DFT results

Q: What does RPBE//rev-vdW-DF2 give for AlH3(N(CH3)3) adsorbed on Ru(0001) precovered with 3.1 Me-amd per nm² (1.59 nm² cell, Me-amd: N,N'-dimethylacetamidinate) (remark: a rough estimate, and no saddle)?
A: The adlayer penetration energy, referenced to the gas-phase molecule is 1.63 eV.

Q: What does r2SCAN+rVV10//rev-vdW-DF2 give for SiH3CH3 adsorbed on Ru/Si-terminated CsCl-type RuSi(110) precovered with 8.2 CH3 per nm² (0.97 nm² cell) (remark: a rough estimate, and no saddle; the path's top lies elsewhere)?
A: The adlayer penetration energy, referenced to the gas-phase molecule is 0.45 eV.

Task: estimate the r2SCAN+rVV10//rev-vdW-DF2 result for Mo((CH3)3CN)2(N(CH3)2)2 adsorbed on Si-terminated tetragonal MoSi2(112) precovered with 4.8 CH3 per nm² (1.65 nm² cell) (remark: a rough estimate, and no saddle; the path's top lies elsewhere).
Answer: adlayer penetration energy, referenced to the gas-phase molecule 2.75 eV

Q: What does r2SCAN+rVV10//rev-vdW-DF2 give for MoCl5 on Si-terminated Mo3Si(110) with 7.4 Cl atoms per nm² preadsorbed (1.35 nm² cell) (remark: a rough estimate, and no saddle; the path's top lies elsewhere)?
A: The adlayer penetration energy, referenced to the gas-phase molecule is 1.29 eV.

Task: estimate the optB88-vdW//rev-vdW-DF2 result for Cu(P(CH3)3)Cp adsorbed on Al-terminated θ-CuAl2(001) precovered with 6.0 C2H5 per nm² (1.83 nm² cell) (remark: the search may have missed a lower arrangement of the layer; a rough estimate, and no saddle; the path's top lies elsewhere).
Answer: adlayer penetration energy, referenced to the gas-phase molecule 1.72 eV

Task: estimate the rev-vdW-DF2 result for SiH3N(CH3)2 on Si-terminated NbSi2(10-12) with 9.1 Cl atoms per nm² preadsorbed (1.53 nm² cell) (remark: the layer has a lower arrangement that the search missed; the search may have missed a lower arrangement of the layer; may include a further rebuilding of the surface; a rough estimate, and no saddle; the path's top lies elsewhere).
Answer: adlayer penetration energy, referenced to the gas-phase molecule 0.44 eV

Task: estimate the RPBE//rev-vdW-DF2 result for Ta(CH3)3Cl2 adsorbed on Si-terminated TaSi2(10-12) precovered with 3.9 N(CH3)2 per nm² (1.53 nm² cell) (remark: a rough estimate, and no saddle; the path's top lies elsewhere).
Answer: adlayer penetration energy, referenced to the gas-phase molecule 4.99 eV